DFT results

Calculations on a Cl atom (bonded to S; accepting an H bond from O; one of 2 alike) of intact adsorbed SOCl2 on amorphous HfO2 with 6.7 OH per nm² (coverage 0.84 per nm²) with r²SCAN on r²SCAN+rVV10 geometries (remark: one small patch, and a learned potential made the glass; at best metastable, as a reacted form is lower; less sure, as electrons probably drifted into a level that the hole pulls down) yield a Cl Bader charge (core-hole state, incl. hole charge) of 0.18 e and a ΔN$_{Bader}$ of the adsorbate (core-hole state minus ground state, overestimates charge transfer) of 0.33.